First-principles data

crystal	space group	functional	result
Ag2ZnP2S6	C2/c, #15	r²SCAN+rVV10	mean atomic volume 20.4 Å³ per atom
CaCu3(P2O7)2	P21/c, #14	HSE	theoretical electronic band gap 3.91 eV
Cr5Ga intermetallic	Cmmm, #65	r²SCAN	C11 266 GPa; C12 10.4 GPa; C13 48.5 GPa; C22 267 GPa; C23 40.7 GPa; C33 267 GPa
Na2Si2S5	Cmcm	r²SCAN + SOC	spin-splitting energy ΔE (VB) 0.00 meV; spin-splitting parameter α of the valence band 0.00 eV Å; conduction-band spin splitting 0.00 meV; conduction band spin splitting parameter αc 0.00 eV Å
C18H28N2O2	P-1, #2	r²SCAN+rVV10	formation enthalpy -0.18 eV/atom
HfZrZn2Ga2	P-3m1	r²SCAN	spectral reflectance R(λ) at 450 nm 45 %; spectral reflectance R(λ) at 550 nm 48 %; spectral reflectance R(λ) at 633 nm 51 %; spectral reflectance R(λ) at 650 nm 52 %
Nb5ZnSn3 intermetallic	P63/mcm, #193	r²SCAN	Nb-4d N(EF) per eV per Nb atom 1.00; Zn-3d N(EF) per eV per Zn atom 0.041; Sn-5s N(EF) per eV per Sn atom 0.008; Sn-5p N(EF) per eV per Sn atom 0.099
Ca2Mg6Zn intermetallic	C2/m, #12	r²SCAN	ρλ along the worst axis 20.0 ×10⁻¹⁶ Ω m²